Calculations on a neutral Si vacancy defect (site 14 of 15) in GeSi15 (space group Cm) (48-atom simulation cell) with r²SCAN yield an average outward movement of the atoms coordinating the defect site of -0.128 angstrom and a maximum host-atom displacement Δr_max of 0.421 angstrom.
Calculations on a neutral Si vacancy (site 6 of 9) in GeSi9 (space group R3m) (40-atom cell) with GGA-PBEsol yield an average outward movement of the atoms coordinating the defect site of -0.338 angstrom and a maximum host-atom displacement Δr_max of 0.737 angstrom.
Calculations on a neutral Mo vacancy in TaWMoN3 (space group R3) (24-atom cell) with r²SCAN yield an average outward movement of the atoms coordinating the defect site of 0.065 angstrom and a maximum host-atom displacement Δr_max of 0.086 angstrom.
With GGA-PBEsol, we obtain for a neutral Si-on-Ge antisite (site 2 of 2) in SiGe5N8 (space group I-4) (28-atom simulation cell) an average outward movement of the atoms coordinating the defect site of -0.094 angstrom and a maximum host-atom displacement Δr_max of 0.098 angstrom.
With r²SCAN, we obtain for a neutral Si vacancy (site 6 of 10) in SnPbSi10Ge12 (space group P1) (24-atom cell) an average outward movement of the atoms coordinating the defect site of -0.277 angstrom and a maximum host-atom displacement Δr_max of 0.533 angstrom.
Calculations on a neutral Li vacancy defect (next to 4 Ga and 4 Li) in Li2RhGa (space group F-43m) (32-atom simulation cell) with GGA-PBEsol yield an average outward movement of the atoms coordinating the defect site of -0.136 angstrom and a maximum host-atom displacement Δr_max of 0.179 angstrom.
Calculations on a neutral N vacancy (next to 6 Sc) in Sc4AlN5 (space group C2/m) (30-atom cell) with GGA-PBE yield an average outward movement of the atoms coordinating the defect site of 0.074 angstrom and a maximum host-atom displacement Δr_max of 0.084 angstrom.
With GGA-PBEsol, we obtain for a neutral Al vacancy defect in Al2Cu (space group P-3m1) (in-plane biaxial strain of +2%, (0001) orientation (pseudocubic {111}), 27-atom simulation cell) an average outward movement of the atoms coordinating the defect site of -0.022 angstrom and a maximum host-atom displacement Δr_max of 0.157 angstrom.